Simulation summary

At the vdW-DF level, a (110)-oriented surface of PbO₂ (space group I4/m, No. 87) (15.9 Å thick) shows a valence band maximum below the vacuum level of 7.63 eV.
At the r2SCAN level, a nickel-for-manganese substitution in Mn₃Fe₂Si₃ (space group P6₃/mcm, No. 193) (1/12 substitution) shows a DOS within ~0.4 eV of EF of 0.505 states/eV per atom, a spin polarisation in the vicinity of the Fermi level of -36.67 %, a net spin magnetic moment per cell of 44.36 μB and a largest on-site spin moment of 3.089 μB.
According to HSE06, a (110)-oriented surface of SrSiAs₂ (space group I4̄2d, No. 122) (12.6 Å thick) has an average distance from each atom to its closest neighbor of 2.500 Å, a film thickness (nucleus to nucleus) of 11.30 Å and a shortest interatomic distance d_min of 2.201 Å.
According to PBEsol, CsRb2Au3As2 (space group C2/m) has a 50th-percentile optical transition energy of 3.102 eV.
According to SevenNet-l3i5 (machine-learned potential), La₂CoSi (space group R3m, No. 160) (remark: doubtful: it relaxed to a cell whose proportions differ from the given one's by over 8%) has a lowest zone-center optical phonon frequency (negative if imaginary) of 68.36 cm-1.
According to r2SCAN, a neutral P-on-Sb antisite (site 1 of 3) in Ga8PAs4Sb3 (space group R3m) (48-atom cell) has a mean outward NN displacement Δr around the defect of -0.202 Å and a max. displacement of host atoms of 0.204 Å.
According to r2SCAN, a (100)-oriented surface of RbMoPO₅Cl (space group P4/nmm, No. 129) (12.9 Å thick) has a valence band maximum below the vacuum level of 5.66 eV.
At the PET-OMat-S (machine-learned potential) level, Rh3Co2Ru2Ti (space group Pmm2) shows a modulus of rigidity (Hill average) of 94.94 GPa, an aggregate Young's modulus Y (VRH) of 247.4 GPa, a highest zone-center phonon frequency of the computed cell of 251.6 cm-1, a mixing enthalpy with respect to Pmm2 Rh₃Co₄Ti and Pmm2 Rh₃Ru₄Ti of 37.34 meV per atom, a Poisson's ratio (Voigt–Reuss–Hill average) of 0.303 and an isotropic aggregate VP of 5.671 km/s.